Calculated properties

When the point defect Ni_Si in orthorhombic BaSiO3 is calculated with the study of a defect (r2SCAN, against HSE06's band edges), the formation energy of the defect with the Fermi level at mid-gap, under growth conditions that favour it is 1.14 eV.
When the point defect Ni_Sb in orthorhombic ordered Sb2Se1.5S1.5 (Pmc21, #26) is calculated with the study of a defect (r2SCAN+rVV10, against HSE06's band edges), the formation energy of the defect with the Fermi level at mid-gap, under growth conditions that favour it is 0.88 eV.
When the point defect Ag_i in zinc-blende SiC is calculated with the study of a defect (r2SCAN, against HSE06's band edges), the formation energy of the defect with the Fermi level at mid-gap, under growth conditions that favour it is 9.55 eV and the midgap interstitial formation energy E_form relative to the elemental phase is 9.55 eV.
We ran the study of a defect (r2SCAN, against HSE06's band edges) on interstitial Co in Ba2Bi2O5 (P21/c) and found that its formation energy of the defect with the Fermi level at mid-gap, under growth conditions that favour it is 1.12 eV and its midgap interstitial formation energy E_form relative to the elemental phase is 1.12 eV.
We ran the study of a defect (r2SCAN+rVV10, against HSE06's band edges) on the point defect Ni_Bi in monoclinic SrBi2O4 (C2/m, #12) and found that its formation energy of the defect with the Fermi level at mid-gap, under growth conditions that favour it is 1.21 eV.
We ran the study of a defect (r2SCAN, against HSE06's band edges, with one trapped carrier's self-interaction removed) on the point defect Na_Ca in calcium ferrite-type CaAl2O4 (Pnma, #62) and found that its formation energy of the defect with the Fermi level at mid-gap, under growth conditions that favour it is -1.09 eV.
When the point defect Au_i in monoclinic ordered Sc0.25Ga0.75N (Cm, #8) is calculated with the study of a defect (r2SCAN, against HSE06's band edges), the formation energy of the defect with the Fermi level at mid-gap, under growth conditions that favour it is 4.56 eV and the midgap interstitial formation energy E_form relative to the elemental phase is 4.40 eV.
When the point defect O_i in rhombohedral CsK2Au3Sb2 (R-3m, #166) is calculated with the study of a defect (r2SCAN+rVV10, against HSE06's band edges), the formation energy of the defect with the Fermi level at mid-gap, under growth conditions that favour it is 0.90 eV and the midgap interstitial formation energy E_form relative to the elemental phase is -1.79 eV.
We ran the study of a defect (r2SCAN, against HSE06's band edges) on the point defect Mn_Zn in α-Zn2V2O7 and found that its formation energy of the defect with the Fermi level at mid-gap, under growth conditions that favour it is -0.46 eV.
We ran the study of a defect (r2SCAN+rVV10, against HSE06's band edges) on the point defect O_Se in rhombohedral ordered Mg0.5Hg0.5Se0.5S0.5 (R3m, #160) and found that its formation energy of the defect with the Fermi level at mid-gap, under growth conditions that favour it is 1.84 eV.
When Pb on S's site in CuSCN (P63mc) is calculated with the study of a defect (r2SCAN, against HSE06's band edges), the formation energy of the defect with the Fermi level at mid-gap, under growth conditions that favour it is 3.28 eV.
We ran the study of a defect (r2SCAN, against HSE06's band edges) on interstitial H in Al2CTe (I-42d) and found that its formation energy of the defect with the Fermi level at mid-gap, under growth conditions that favour it is 0.96 eV.
When the point defect Mn_Ti in tetragonal ordered Ba0.875Sr0.125TiO3 (I4mm, #107) is calculated with the study of a defect (r2SCAN, against HSE06's band edges), the formation energy of the defect with the Fermi level at mid-gap, under growth conditions that favour it is 0.42 eV.
We ran the study of a defect (r2SCAN, against HSE06's band edges) on the point defect C_i in zinc-blende CdS (F-43m, #216) and found that its formation energy of the defect with the Fermi level at mid-gap, under growth conditions that favour it is 4.65 eV and its midgap interstitial formation energy E_form relative to the elemental phase is 4.65 eV.
When Cd vacancy in Ba2CdSe3 (Pnma) is calculated with the study of a defect (r2SCAN+rVV10, against HSE06's band edges), the formation energy of the defect with the Fermi level at mid-gap, under growth conditions that favour it is 0.60 eV.
When In on Pb's site in Pb2MgO5 (Cmcm) is calculated with the study of a defect (r2SCAN, against HSE06's band edges), the formation energy of the defect with the Fermi level at mid-gap, under growth conditions that favour it is 1.40 eV.
When the point defect Zn_i in orthorhombic Zr3O3N2 (Cmcm, #63) is calculated with the study of a defect (r2SCAN, against HSE06's band edges), the formation energy of the defect with the Fermi level at mid-gap, under growth conditions that favour it is 1.11 eV and the midgap interstitial formation energy E_form relative to the elemental phase is 1.11 eV.
When Sb on Te's site in Ag2ZnGeTe4 (I-4) is calculated with the study of a defect (r2SCAN+rVV10, against HSE06's band edges), the formation energy of the defect with the Fermi level at mid-gap, under growth conditions that favour it is 1.43 eV.
We ran the study of a defect (r2SCAN+rVV10, against HSE06's band edges) on the point defect H_i in orthorhombic Hg2CdTe2S (Cmc21, #36) and found that its formation energy of the defect with the Fermi level at mid-gap, under growth conditions that favour it is 0.90 eV.
When the point defect Zn_i in tetragonal Ga4SnSb2Te (I-42m, #121) is calculated with the study of a defect (r2SCAN+rVV10, against HSE06's band edges), the formation energy of the defect with the Fermi level at mid-gap, under growth conditions that favour it is 2.02 eV and the midgap interstitial formation energy E_form relative to the elemental phase is 1.78 eV.
When the point defect Ag_In in monoclinic ordered In0.25Ga0.75N (Cm, #8) is calculated with the study of a defect (r2SCAN, against HSE06's band edges), the formation energy of the defect with the Fermi level at mid-gap, under growth conditions that favour it is 4.57 eV.
We ran the study of a defect (r2SCAN, against HSE06's band edges, with one trapped carrier's self-interaction removed) on the point defect Ti_V in zircon-type ScVO4 (I41/amd, #141) and found that its formation energy of the defect with the Fermi level at mid-gap, under growth conditions that favour it is 1.43 eV.
We ran the study of a defect (r2SCAN, against HSE06's band edges) on the point defect V_S in monoclinic CuCdGaS3 (Cm, #8) and found that its formation energy of the defect with the Fermi level at mid-gap, under growth conditions that favour it is 1.12 eV.
We ran the study of a defect (r2SCAN, against HSE06's band edges) on Sb on Si's site in Bi2SiO5 (Cmc21) and found that its formation energy of the defect with the Fermi level at mid-gap, under growth conditions that favour it is 1.69 eV.
We ran the study of a defect (r2SCAN, against HSE06's band edges) on the point defect P_i in tetragonal ordered Mg0.25Hg0.25Zn0.5S (I-42m, #121) and found that its formation energy of the defect with the Fermi level at mid-gap, under growth conditions that favour it is 2.76 eV and its midgap interstitial formation energy E_form relative to the elemental phase is 2.55 eV.
When the point defect Cd_i in trigonal Bi3Te2S (P-3m1, #164) is calculated with the study of a defect (r2SCAN+rVV10, against HSE06's band edges), the formation energy of the defect with the Fermi level at mid-gap, under growth conditions that favour it is 1.08 eV and the midgap interstitial formation energy E_form relative to the elemental phase is 0.25 eV.
We ran the study of a defect (r2SCAN+rVV10, against HSE06's band edges) on the point defect Mg_i in monoclinic ordered AgIn0.5Ga0.5TeSe (C2, #5) and found that its formation energy of the defect with the Fermi level at mid-gap, under growth conditions that favour it is 1.86 eV and its midgap interstitial formation energy E_form relative to the elemental phase is -0.50 eV.
When the point defect H_i in orthorhombic CuC2N3 (Cmcm, #63) is calculated with the study of a defect (r2SCAN+rVV10, against HSE06's band edges), the formation energy of the defect with the Fermi level at mid-gap, under growth conditions that favour it is 1.20 eV.
When P on Si's site in tetragonal SiS2 (I-42d) is calculated with the study of a defect (r2SCAN, against HSE06's band edges), the formation energy of the defect with the Fermi level at mid-gap, under growth conditions that favour it is 0.73 eV.
We ran the study of a defect (r2SCAN+rVV10, against HSE06's band edges) on the point defect Au_i in cubic ordered Mg0.25Hg0.75Se (P-43m, #215) and found that its formation energy of the defect with the Fermi level at mid-gap, under growth conditions that favour it is 0.27 eV and its midgap interstitial formation energy E_form relative to the elemental phase is 0.27 eV.
When the point defect Pb_P in epsilon-VO(PO4) (Cc, #9) is calculated with the study of a defect (r2SCAN, against HSE06's band edges), the formation energy of the defect with the Fermi level at mid-gap, under growth conditions that favour it is 5.19 eV.
We ran the study of a defect (r2SCAN, against HSE06's band edges, with one trapped carrier's self-interaction removed) on the point defect Ca_Al in triclinic Al17O21N3 (P1, #1) and found that its formation energy of the defect with the Fermi level at mid-gap, under growth conditions that favour it is 2.18 eV.